Simulation summary

Al$_2$As$_4$Ba$_2$Sr (C2/m, no. 12) by r2SCAN+rVV10 shifted to the HSE06 gap → refractive index at long wavelengths 3.02, electronic permittivity 9.10, refractive index at 589 nm 3.67, birefringence at long wavelengths 0.163, birefringence at 589 nm 0.734, onset of direct absorption at 1 per μm 1.20 eV
HfI$_2$N$_2$Zr (Pmm2, no. 25) by r2SCAN+rVV10 shifted to the HSE06 gap → refractive index at long wavelengths 2.42, electronic permittivity 5.84, refractive index at 589 nm 2.56, birefringence at long wavelengths 0.273, birefringence at 589 nm 0.361, onset of direct absorption at 1 per μm 2.60 eV
monoclinic FrBiO₂ (#15) by r2SCAN+rVV10 shifted to the HSE06 gap → refractive index at long wavelengths 1.99, electronic permittivity 3.98, refractive index at 589 nm 2.06, birefringence at long wavelengths 0.144, birefringence at 589 nm 0.168, Abbe number 20
FeLi$_4$O$_6$Zr (C2, no. 5) by r2SCAN+U shifted to the HSE06 gap → refractive index at long wavelengths 2.19, electronic permittivity 4.78, refractive index at 589 nm 1.65, birefringence at long wavelengths 0.210, birefringence at 589 nm 1.464, onset of direct absorption at 1 per μm 1.89 eV
F$_6$NiPbRb$_2$ (Fm-3m, no. 225) by r2SCAN+U shifted to the HSE06 gap → refractive index at long wavelengths 1.60, electronic permittivity 2.56, refractive index at 589 nm 1.62, Abbe number 43, onset of direct absorption at 1 per μm 5.71 eV, computed onset above band gap 0.24 eV
Ba2B2O5 (P-1) by r2SCAN shifted to the HSE06 gap → refractive index at long wavelengths 1.68, electronic permittivity 2.82, refractive index at 589 nm 1.70, birefringence at long wavelengths 0.058, birefringence at 589 nm 0.061, Abbe number 57
CsCaAlF6 (Imma) by r2SCAN shifted to the HSE06 gap → refractive index at long wavelengths 1.43, electronic permittivity 2.03, refractive index at 589 nm 1.43, birefringence at long wavelengths 0.004, birefringence at 589 nm 0.005, Abbe number 100
C$_{20}$H$_{18}$N$_4$O$_4$ (P-1, no. 2) by r2SCAN+rVV10 shifted to the HSE06 gap → refractive index at long wavelengths 1.86, electronic permittivity 3.46, refractive index at 589 nm 1.96, birefringence at long wavelengths 0.550, birefringence at 589 nm 0.724, Abbe number 9.7
AsGeTe$_3$ (P-31m, no. 162) by r2SCAN+rVV10 shifted to the HSE06 gap → refractive index at long wavelengths 4.51, electronic permittivity 20.3, refractive index at 589 nm 5.01, birefringence at long wavelengths 0.588, birefringence at 589 nm 0.287, onset of direct absorption at 1 per μm 1.07 eV
Rb$_2$S$_4$Zn$_3$ (Ibam, no. 72) by r2SCAN shifted to the HSE06 gap → refractive index at long wavelengths 2.09, electronic permittivity 4.37, refractive index at 589 nm 2.16, birefringence at long wavelengths 0.058, birefringence at 589 nm 0.067, Abbe number 21
O$_{12}$Se$_3$WY$_2$ (P-1, no. 2) by r2SCAN shifted to the HSE06 gap → refractive index at long wavelengths 2.01, electronic permittivity 4.04, refractive index at 589 nm 2.05, birefringence at long wavelengths 0.129, birefringence at 589 nm 0.147, Abbe number 33
ordered ZrI$_{1.5}$Br$_{1.5}$ (P-62m, no. 189) by r2SCAN+rVV10 shifted to the HSE06 gap → refractive index at long wavelengths 2.74, electronic permittivity 7.49, birefringence at long wavelengths 1.484, birefringence at 589 nm 1.226, onset of direct absorption at 1 per μm 1.30 eV, computed onset above band gap 0.45 eV